Computed values

* VZr4O3N2 (space group R-3m, No. 166): GGA-PBEsol formation energy -2.2 eV atom⁻¹